Computed values

cubic Ti$_{3}$AlCo$_{4}$ in Im-3m, #229
functional: GGA-PBEsol
density of states within about 0.4 eV of the Fermi energy: 0.934 states/eV per atom
spin polarization near the Fermi level: 17.14 %
G$_{H}$: 73.67 GPa
Young's modulus (Voigt–Reuss–Hill average): 195.1 GPa
maximum zone-centre vibrational frequency of the computational cell: 344.4 cm^-1
largest atomic spin magnetic moment: 0.559 μB

orthorhombic SrPdSn$_{3}$ in Fmm2, #42
functional: optB88-vdW
density of states within about 0.4 eV of the Fermi energy: 0.381 states/eV per atom

tetragonal Ta$_{8}$Co$_{3}$C in P422, #89
functional: r2SCAN+rVV10
density of states within about 0.4 eV of the Fermi energy: 0.774 states/eV per atom

Zr5Al in Cmmm
functional: DFT-LDA
density of states within about 0.4 eV of the Fermi energy: 1.153 states/eV per atom